Relaxed structures from a DFT study of Tc on Ti's site in TiO2 (P42/mnm)

They can include metastable forms, forms that only their symmetry keeps from distorting, and reference structures, such as a clean host or a free molecule. Many lattices were held, and may come from another functional. Learned potentials proposed many of the starting structures, and made any amorphous part.

A supercell with the defect (96 O, 1 Tc and 47 Ti atoms, charge -1, net moment 2 μB), relaxed in HSE06:
144
Lattice="0 9.1924 8.8595 9.1924 0 -8.8595 0 9.1924 -8.8595" pbc="T T T"
O 7.787 7.787 -14.775
O 8.305 5.498 -13.294
Ti 6.897 6.901 -13.286
O 5.498 8.304 -13.294
O 8.293 10.093 -13.276
Ti 6.917 11.462 -13.283
Ti 9.188 9.192 -11.859
Ti 9.18 4.584 -11.813
O 7.788 7.788 -11.813
Ti 4.581 9.178 -11.811
O 5.999 10.599 -11.809
O 7.786 12.386 -11.809
Ti 6.918 11.49 -10.357
O 8.298 5.494 -10.335
Ti 6.891 6.894 -10.332
O 5.494 8.298 -10.336
O 3.704 10.083 -10.337
O 8.297 10.089 -10.333
O 5.49 12.895 -10.333
O 8.305 14.683 -10.337
O 7.775 3.205 -8.86
Ti 4.596 4.596 -8.857
O 6.001 6.001 -8.86
O 3.204 7.776 -8.859
O 7.786 7.787 -8.86
Ti 4.621 9.216 -8.857
O 5.996 10.593 -8.858
O 7.791 12.391 -8.861
Ti 9.176 13.772 -8.857
Ti 6.859 2.313 -7.403
O 5.482 3.71 -7.38
O 3.712 5.484 -7.381
O 8.298 5.493 -7.383
Ti 2.317 6.856 -7.383
Ti 6.894 6.897 -7.378
O 5.493 8.297 -7.383
O 3.702 10.081 -7.383
O 8.297 10.09 -7.389
Ti 2.304 11.502 -7.378
Ti 6.906 11.469 -7.374
O 5.491 12.895 -7.387
O 8.304 14.683 -7.383
Ti 6.888 16.085 -7.376
O 8.241 0.953 -7.316
O 0.955 8.242 -7.316
Ti 0.002 9.191 -6.026
O 5.977 1.416 -5.894
O 3.189 3.189 -5.903
O 7.776 3.216 -5.894
Ti 4.603 4.598 -5.871
Ti 9.161 4.567 -5.904
O 1.417 5.977 -5.895
O 6.004 6.003 -5.903
O 3.215 7.776 -5.892
O 7.787 7.789 -5.907
Ti 4.572 9.171 -5.905
O 1.406 10.599 -5.915
O 5.999 10.599 -5.912
O 3.191 12.384 -5.906
O 7.787 12.387 -5.911
Ti 4.602 13.784 -5.913
O 6.002 15.194 -5.906
O 5.487 3.706 -4.425
O 3.706 5.487 -4.425
O 8.304 5.498 -4.426
Ti 2.275 6.924 -4.41
Ti 6.903 6.905 -4.423
O 0.9 8.292 -4.417
O 5.498 8.305 -4.426
O 3.695 10.081 -4.434
O 8.292 10.094 -4.444
Ti 2.287 11.484 -4.43
Ti 6.923 11.463 -4.443
O 0.888 12.887 -4.434
O 5.486 12.899 -4.436
O 3.706 14.68 -4.436
O 3.191 3.192 -2.956
O 6.002 6.002 -2.956
Ti 4.62 9.219 -2.955
O 1.405 10.597 -2.953
O 5.977 10.61 -2.967
O 3.189 12.382 -2.958
O 7.775 12.41 -2.967
Ti 0.029 13.821 -2.951
Ti 4.589 13.787 -2.988
O 1.417 15.169 -2.969
O 6.004 15.196 -2.958
O 3.216 16.969 -2.966
Ti 4.594 4.6 -2.945
O 1.406 5.999 -2.949
O 3.193 7.787 -2.949
O 7.786 7.787 -2.946
Ti 2.304 2.307 -1.476
O 0.89 3.703 -1.477
O 3.702 5.491 -1.474
Ti 2.285 6.914 -1.48
Ti 6.884 6.889 -1.475
O 0.896 8.296 -1.472
O 5.49 8.304 -1.478
O 3.701 10.088 -1.477
O 8.236 10.148 -1.544
Ti 2.293 11.492 -1.474
Ti 6.87 11.53 -1.47
O 0.896 12.893 -1.476
O 5.482 12.904 -1.48
O 3.709 14.674 -1.48
O 0.954 17.428 -1.546
Ti 2.34 16.073 -1.449
O 1.415 1.416 -0.002
O 3.193 3.194 0
Ti 0.012 4.616 0.001
Ti 4.598 4.598 0
O 1.401 5.996 0
O 6 6 -0.001
O 3.197 7.793 -0.002
O 7.778 7.778 -0.002
Ti 0 9.192 0.004
Ti 4.57 9.176 -0.002
O 1.407 10.599 -0.001
O 5.989 10.61 -0.001
O 3.192 12.385 0
O 1.417 15.182 0.001
O 0.889 3.702 1.477
O 3.702 5.491 1.473
Ti 2.281 6.896 1.5
O 0.896 8.297 1.472
O 5.49 8.303 1.477
O 3.699 10.087 1.476
Ti 2.299 11.494 1.481
O 0.894 12.892 1.475
O 1.407 5.999 2.949
O 3.195 7.787 2.948
Ti 0.007 9.191 3.005
Ti 4.608 9.204 2.953
O 1.405 10.597 2.953
Ti 0.013 13.803 2.957
Ti 2.272 6.916 4.428
O 0.901 8.292 4.415
O 3.696 10.081 4.434
Ti 2.295 11.484 4.434
O 0.888 12.888 4.434
O 1.407 10.599 5.915
Ti 0 9.196 6.033
Tc 0.001 9.193 8.856

A supercell with the defect (96 O, 1 Tc and 47 Ti atoms, charge -1, net moment 4 μB), relaxed in HSE06:
144
Lattice="0 9.1924 8.8595 9.1924 0 -8.8595 0 9.1924 -8.8595" pbc="T T T"
Ti 9.164 9.196 -14.767
O 7.819 7.817 -14.685
O 8.304 5.486 -13.285
O 5.487 8.302 -13.289
O 8.306 10.101 -13.266
Ti 6.912 11.521 -13.267
O 7.793 7.793 -11.785
Ti 4.646 9.211 -11.827
Ti 9.162 9.166 -11.815
O 6.002 10.59 -11.813
O 7.779 12.384 -11.808
Ti 6.847 6.875 -10.384
O 8.299 5.486 -10.329
O 5.485 8.3 -10.333
O 3.705 10.085 -10.336
O 8.298 10.09 -10.327
Ti 6.918 11.509 -10.322
O 5.481 12.875 -10.345
O 8.302 14.678 -10.338
O 7.792 3.186 -8.861
Ti 4.643 4.633 -8.867
Ti 9.15 4.608 -8.872
O 5.994 5.995 -8.858
O 3.183 7.792 -8.86
Ti 9.181 9.141 -8.886
Ti 4.56 9.214 -8.873
O 1.42 10.613 -8.857
O 5.999 10.596 -8.854
O 7.785 12.389 -8.865
Ti 9.136 13.797 -8.869
O 7.793 7.795 -8.842
Ti 4.611 13.76 -8.843
Ti 6.816 2.272 -7.374
O 5.489 3.697 -7.384
O 3.697 5.49 -7.38
O 8.298 5.483 -7.386
Ti 2.256 6.838 -7.385
Ti 6.928 6.931 -7.359
O 5.484 8.296 -7.381
O 3.704 10.083 -7.382
O 8.297 10.095 -7.38
Ti 6.87 11.429 -7.359
Ti 2.312 11.52 -7.384
O 5.488 12.895 -7.38
O 8.306 14.669 -7.386
Ti 6.897 16.088 -7.39
O 8.282 0.904 -7.34
O 0.904 8.281 -7.338
O 5.995 1.403 -5.902
O 3.197 3.194 -5.909
O 7.784 3.194 -5.899
Ti 9.181 4.541 -5.912
Ti 4.577 4.616 -5.895
O 1.404 5.996 -5.901
O 5.998 5.996 -5.908
O 3.195 7.785 -5.897
O 7.787 7.784 -5.916
Ti 4.59 9.14 -5.922
O 1.411 10.601 -5.898
O 5.999 10.598 -5.909
O 3.191 12.379 -5.897
O 7.783 12.387 -5.904
Ti 4.593 13.82 -5.908
O 5.968 15.157 -5.832
Ti 6.916 16.053 -4.482
O 5.489 3.697 -4.431
O 3.7 5.485 -4.433
O 8.301 5.487 -4.43
Ti 2.301 6.942 -4.42
Ti 6.894 6.854 -4.412
O 0.91 8.304 -4.405
O 5.488 8.301 -4.431
O 3.7 10.084 -4.426
O 8.301 10.09 -4.445
Ti 2.309 11.445 -4.449
Ti 6.886 11.545 -4.42
O 0.89 12.894 -4.428
O 5.482 12.879 -4.415
O 3.687 14.673 -4.418
O 3.194 3.192 -2.96
Ti 0.038 4.618 -2.972
Ti 4.601 4.592 -2.954
O 1.401 6 -2.952
O 5.992 5.99 -2.976
O 7.791 7.791 -2.981
Ti 9.137 9.144 -2.997
Ti 4.649 9.23 -2.962
O 5.998 10.596 -2.958
O 7.78 12.392 -2.959
Ti 0.056 13.834 -2.965
O 1.403 15.191 -2.957
O 3.2 16.971 -2.961
O 3.193 7.778 -2.949
O 1.404 10.597 -2.944
O 3.192 12.385 -2.946
Ti 4.54 13.743 -2.946
O 5.997 15.19 -2.927
Ti 2.273 2.31 -1.502
O 0.894 3.704 -1.479
O 3.684 5.479 -1.487
Ti 2.347 6.874 -1.479
O 0.895 8.298 -1.466
O 5.484 8.303 -1.481
O 3.703 10.085 -1.477
O 8.294 10.115 -1.531
Ti 2.235 11.479 -1.473
Ti 6.924 11.507 -1.46
O 0.893 12.895 -1.479
O 5.486 12.891 -1.469
O 3.698 14.68 -1.471
Ti 2.326 16.122 -1.471
O 0.924 17.486 -1.532
Ti 6.859 6.896 -1.412
O 5.96 5.96 -0.071
O 7.809 7.809 -0.07
Tc 0.011 0.006 -0.013
O 3.191 3.192 0.002
O 1.404 5.996 0.005
O 3.196 7.783 -0.006
Ti 4.532 9.188 -0.017
O 1.406 10.601 0.002
O 6.01 10.593 0
O 3.189 12.385 0.006
O 1.399 15.202 0
Ti 2.337 11.533 1.445
O 0.892 3.701 1.482
O 3.703 5.487 1.48
Ti 2.237 6.858 1.486
O 0.902 8.296 1.474
O 5.478 8.304 1.479
O 3.701 10.086 1.475
O 0.896 12.892 1.479
O 1.406 5.999 2.949
Ti 0.025 9.246 2.94
Ti 4.611 9.153 2.93
Ti 0.022 13.747 2.942
O 3.195 7.782 2.956
O 1.404 10.592 2.957
Ti 2.319 6.92 4.426
O 0.9 8.298 4.416
O 3.701 10.084 4.431
Ti 2.324 11.439 4.433
O 0.892 12.895 4.429
O 1.414 10.606 5.901
